Computed values

a (101)-oriented CuAlSe2 surface (#84) (8.3 Å film) was studied in HSE06 hybrid DFT, where its ionization potential (IP) equals 6.58 eV.

Within DFT (PBEsol), Sc4RuZn (P4/mmm) is found to have a formation enthalpy of -0.32 eV atom⁻¹.

a (110)-oriented In2SnSe surface (#122) (9.0 Å film) was studied in WC, where its conduction band minimum below the vacuum level equals 3.80 eV.

Within SevenNet-0+D3(BJ) (machine-learned potential), a (001)-oriented RbZnI3 surface (#12) (17.5 Å film) is found to have a surface energy γ of 0.12 J/m2.

Within r2SCAN+D3(BJ), ordered P2Se1.5S1.5 (#4) (remark: doubtful) is found to have a hole effective mass m_h* harmonically averaged over directions of 1.580 m₀.

Within r2SCAN+rVV10, a (100)-oriented Nb2Fe surface (#139) (4.7 Å film) is found to have a DOS near E_F (about ±0.2 eV) of 0.934 states/eV per atom, a degree of spin polarisation around E_F of 7.66 % and a highest spin magnetic moment among all atomic sites of 2.824 μ_B.

Within r2SCAN+D3(BJ), a vanadium-on-Sn substitution (site 2 of 2) in HfNbSn2S8 (#156) (1 in 6) (remark: doubtful) is found to have an energy of substitution of -1.05 eV.

The (001) surface of Ba8AuIn2 (C2/m) (22.7 Å film) was studied in r2SCAN meta-GGA (remark: doubtful: the cells may differ in a second way, such as a distortion that only some of them made, so their differences needn't come from the stated change), where its vacuum work function equals 2.13 eV.

Within r2SCAN meta-GGA, a S-on-As substitution (S(As)) in B4PAsSb2 (#25) (1 in 8) is found to have a calculated widest gap in the density of states around E_F of 0.287 eV and a calculated electronic gap between occupied and empty levels of 0.000 eV.

Within AM05, YCuAl2 (#12) is found to have a DOS near E_F (about ±0.4 eV) of 0.533 states/eV per atom.

Within r2SCAN meta-GGA, a (100)-oriented CePdAl3 surface (#107) (4.3 Å film) is found to have a DOS near E_F (about ±0.2 eV) of 1.607 states/eV per atom.

Within PET-OMat-S (machine-learned potential), PtNiGe (#129) is found to have a volume of 13.9 Å3/atom.